With HSE06 + spin-orbit coupling, we obtain for conduction electrons in paraelectric SbSI a Seebeck coefficient at 600 K (doping 1e+18 per cm³) of -600 μV/K, a Seebeck coefficient at 600 K (doping 1e+19 per cm³) of -402 μV/K, a Seebeck coefficient at 600 K (doping 1e+20 per cm³) of -208 μV/K and a Seebeck coefficient at 600 K (doping 1e+21 per cm³) of -53 μV/K.
Calculations on hole carriers in Ge1 P7 (P21/c, monoclinic) with r2SCAN + spin-orbit coupling (remark: The undoped crystal's own electrons and holes change the coefficient by 10 μV/K or more up to 10¹⁹ per cm³ at 900 K, and the second set's often at heavier doping and lower temperature too. Those values hang on the gap, and on giving electrons and holes the same relaxation time. r2SCAN usually makes a gap too narrow. HSE06 gives these bands a gap of 1.12 eV) yield a Seebeck coefficient at 600 K (doping 1e+18 per cm³) of 539 μV/K, a Seebeck coefficient at 600 K (doping 1e+19 per cm³) of 346 μV/K, a Seebeck coefficient at 600 K (doping 1e+20 per cm³) of 164 μV/K and a Seebeck coefficient at 600 K (doping 1e+21 per cm³) of 43 μV/K.
Calculations on hole carriers in Mg6 O8 Sn1 (Fm-3m, cubic) with r2SCAN + spin-orbit coupling yield a Seebeck coefficient at 600 K (doping 1e+18 per cm³) of 805 μV/K, a Seebeck coefficient at 600 K (doping 1e+19 per cm³) of 607 μV/K, a Seebeck coefficient at 600 K (doping 1e+20 per cm³) of 408 μV/K and a Seebeck coefficient at 600 K (doping 1e+21 per cm³) of 209 μV/K.
Calculations on holes in HoAuSn (F-43m) with hybrid DFT (HSE06) yield a Seebeck coefficient at 600 K (doping 1e+18 per cm³) of 9 μV/K, a Seebeck coefficient at 600 K (doping 1e+19 per cm³) of 117 μV/K, a Seebeck coefficient at 600 K (doping 1e+20 per cm³) of 184 μV/K and a Seebeck coefficient at 600 K (doping 1e+21 per cm³) of 55 μV/K.
Calculations on hole carriers in diopside-type CaMgGe2O6 with r2SCAN + spin-orbit coupling yield a Seebeck coefficient at 600 K (doping 1e+18 per cm³) of 748 μV/K, a Seebeck coefficient at 600 K (doping 1e+19 per cm³) of 550 μV/K, a Seebeck coefficient at 600 K (doping 1e+20 per cm³) of 352 μV/K and a Seebeck coefficient at 600 K (doping 1e+21 per cm³) of 159 μV/K.
With HSE06 + spin-orbit coupling, we obtain for conduction electrons in vacancy-ordered double perovskite Cs2SnCl6 (Fm-3m, cubic) a Seebeck coefficient at 600 K (doping 1e+18 per cm³) of -504 μV/K, a Seebeck coefficient at 600 K (doping 1e+19 per cm³) of -308 μV/K and a Seebeck coefficient at 600 K (doping 1e+20 per cm³) of -132 μV/K.
Calculations on conduction electrons in La2 O4 (C2/m, monoclinic) with HSE06 + spin-orbit coupling yield a Seebeck coefficient at 600 K (doping 1e+18 per cm³) of -623 μV/K, a Seebeck coefficient at 600 K (doping 1e+19 per cm³) of -425 μV/K, a Seebeck coefficient at 600 K (doping 1e+20 per cm³) of -235 μV/K and a Seebeck coefficient at 600 K (doping 1e+21 per cm³) of -92 μV/K.
Calculations on hole carriers in In1 Pb1 Rh3 S2 (R-3m, rhombohedral) with r2SCAN + spin-orbit coupling (remark: The undoped crystal's own electrons and holes change the coefficient by 10 μV/K or more up to 10²¹ per cm³ at 300 K, up to 10²¹ at 600 K and up to 10²¹ at 900 K, and the second set's often at heavier doping and lower temperature too. Those values, of which some even have their sign reversed, hang on the overlap, and on giving electrons and holes the same relaxation time. r2SCAN can close a real gap. HSE06 gives these bands no gap) yield a Seebeck coefficient at 600 K (doping 1e+18 per cm³) of -12 μV/K, a Seebeck coefficient at 600 K (doping 1e+19 per cm³) of -12 μV/K, a Seebeck coefficient at 600 K (doping 1e+20 per cm³) of -10 μV/K and a Seebeck coefficient at 600 K (doping 1e+21 per cm³) of 22 μV/K.
With r2SCAN + spin-orbit coupling, we obtain for electrons in ZrTe3 (P21/m) (remark: The undoped crystal's own electrons and holes change the coefficient by 10 μV/K or more up to 10²¹ per cm³ at 300 K, up to 10²¹ at 600 K and up to 10²¹ at 900 K, and the second set's often at heavier doping and lower temperature too. Those values hang on the overlap, and on giving electrons and holes the same relaxation time. r2SCAN can close a real gap. HSE06 gives these bands no gap) a Seebeck coefficient at 600 K (doping 1e+18 per cm³) of -35 μV/K, a Seebeck coefficient at 600 K (doping 1e+19 per cm³) of -35 μV/K, a Seebeck coefficient at 600 K (doping 1e+20 per cm³) of -34 μV/K and a Seebeck coefficient at 600 K (doping 1e+21 per cm³) of -20 μV/K.
Calculations on conduction electrons in Mg4 Se1 Te3 (P-4m2, tetragonal) with r2SCAN + spin-orbit coupling yield a Seebeck coefficient at 600 K (doping 1e+18 per cm³) of -410 μV/K, a Seebeck coefficient at 600 K (doping 1e+19 per cm³) of -221 μV/K and a Seebeck coefficient at 600 K (doping 1e+20 per cm³) of -87 μV/K.
With HSE06 + spin-orbit coupling, we obtain for conduction electrons in thortveitite-type Zn2P2O7 a Seebeck coefficient at 600 K (doping 1e+18 per cm³) of -475 μV/K, a Seebeck coefficient at 600 K (doping 1e+19 per cm³) of -280 μV/K and a Seebeck coefficient at 600 K (doping 1e+20 per cm³) of -111 μV/K.
With r2SCAN + spin-orbit coupling, we obtain for holes in CaAlF5 (P21/c) (remark: The holes are so heavy that they may hop rather than move in bands, which the calculation assumes) a Seebeck coefficient at 600 K (doping 1e+18 per cm³) of 849 μV/K, a Seebeck coefficient at 600 K (doping 1e+19 per cm³) of 650 μV/K, a Seebeck coefficient at 600 K (doping 1e+20 per cm³) of 452 μV/K and a Seebeck coefficient at 600 K (doping 1e+21 per cm³) of 252 μV/K.
Calculations on conduction electrons in As1 Ca1 Rb1 (P4/nmm, tetragonal) with HSE06 + spin-orbit coupling yield a Seebeck coefficient at 600 K (doping 1e+18 per cm³) of -401 μV/K, a Seebeck coefficient at 600 K (doping 1e+19 per cm³) of -211 μV/K and a Seebeck coefficient at 600 K (doping 1e+20 per cm³) of -70 μV/K.
Calculations on electrons in Pb2Bi2Se5 (P-3m1) with HSE06 + spin-orbit coupling yield a Seebeck coefficient at 600 K (doping 1e+18 per cm³) of -199 μV/K, a Seebeck coefficient at 600 K (doping 1e+19 per cm³) of -198 μV/K and a Seebeck coefficient at 600 K (doping 1e+20 per cm³) of -79 μV/K.
With HSE06 + spin-orbit coupling, we obtain for hole carriers in Li3 O4 Ta1 (P2/c, monoclinic) a Seebeck coefficient at 600 K (doping 1e+18 per cm³) of 813 μV/K, a Seebeck coefficient at 600 K (doping 1e+19 per cm³) of 615 μV/K, a Seebeck coefficient at 600 K (doping 1e+20 per cm³) of 417 μV/K and a Seebeck coefficient at 600 K (doping 1e+21 per cm³) of 226 μV/K.
Calculations on electrons in La3AgGeS7 (P63) with HSE06 + spin-orbit coupling yield a Seebeck coefficient at 600 K (doping 1e+18 per cm³) of -613 μV/K, a Seebeck coefficient at 600 K (doping 1e+19 per cm³) of -415 μV/K, a Seebeck coefficient at 600 K (doping 1e+20 per cm³) of -219 μV/K and a Seebeck coefficient at 600 K (doping 1e+21 per cm³) of -51 μV/K.
With HSE06 + spin-orbit coupling, we obtain for holes in Ba4B2ON4 (Cmce) a Seebeck coefficient at 600 K (doping 1e+18 per cm³) of 718 μV/K, a Seebeck coefficient at 600 K (doping 1e+19 per cm³) of 520 μV/K, a Seebeck coefficient at 600 K (doping 1e+20 per cm³) of 322 μV/K and a Seebeck coefficient at 600 K (doping 1e+21 per cm³) of 131 μV/K.
With HSE06 + spin-orbit coupling, we obtain for electrons in AgBSe2 (P-1) a Seebeck coefficient at 600 K (doping 1e+18 per cm³) of -518 μV/K, a Seebeck coefficient at 600 K (doping 1e+19 per cm³) of -323 μV/K, a Seebeck coefficient at 600 K (doping 1e+20 per cm³) of -152 μV/K and a Seebeck coefficient at 600 K (doping 1e+21 per cm³) of -42 μV/K.
Calculations on hole carriers in Al1 K2 Na1 P2 (Ibam, orthorhombic) with r2SCAN + spin-orbit coupling yield a Seebeck coefficient at 600 K (doping 1e+18 per cm³) of 707 μV/K, a Seebeck coefficient at 600 K (doping 1e+19 per cm³) of 508 μV/K, a Seebeck coefficient at 600 K (doping 1e+20 per cm³) of 310 μV/K and a Seebeck coefficient at 600 K (doping 1e+21 per cm³) of 123 μV/K.
Calculations on conduction electrons in Cl1 Er1 H2 O2 (P21/m, monoclinic) with hybrid DFT (HSE06) yield a Seebeck coefficient at 600 K (doping 1e+18 per cm³) of -585 μV/K, a Seebeck coefficient at 600 K (doping 1e+19 per cm³) of -388 μV/K, a Seebeck coefficient at 600 K (doping 1e+20 per cm³) of -200 μV/K and a Seebeck coefficient at 600 K (doping 1e+21 per cm³) of -72 μV/K.
With HSE06 + spin-orbit coupling, we obtain for electrons in BaZrGe2O7 (C2) a Seebeck coefficient at 600 K (doping 1e+18 per cm³) of -492 μV/K, a Seebeck coefficient at 600 K (doping 1e+19 per cm³) of -297 μV/K, a Seebeck coefficient at 600 K (doping 1e+20 per cm³) of -124 μV/K and a Seebeck coefficient at 600 K (doping 1e+21 per cm³) of -50 μV/K.
With r2SCAN + spin-orbit coupling, we obtain for electrons in Ba3SiS5 (I4/mcm) a Seebeck coefficient at 600 K (doping 1e+18 per cm³) of -637 μV/K, a Seebeck coefficient at 600 K (doping 1e+19 per cm³) of -439 μV/K, a Seebeck coefficient at 600 K (doping 1e+20 per cm³) of -250 μV/K and a Seebeck coefficient at 600 K (doping 1e+21 per cm³) of -100 μV/K.
With HSE06 + spin-orbit coupling, we obtain for holes in AgScSe2 (P-3m1) a Seebeck coefficient at 600 K (doping 1e+18 per cm³) of 462 μV/K, a Seebeck coefficient at 600 K (doping 1e+19 per cm³) of 273 μV/K, a Seebeck coefficient at 600 K (doping 1e+20 per cm³) of 147 μV/K and a Seebeck coefficient at 600 K (doping 1e+21 per cm³) of 110 μV/K.
Calculations on hole carriers in O5 V2 (C2/m, monoclinic) with HSE06 + spin-orbit coupling yield a Seebeck coefficient at 600 K (doping 1e+18 per cm³) of 816 μV/K, a Seebeck coefficient at 600 K (doping 1e+19 per cm³) of 618 μV/K, a Seebeck coefficient at 600 K (doping 1e+20 per cm³) of 420 μV/K and a Seebeck coefficient at 600 K (doping 1e+21 per cm³) of 223 μV/K.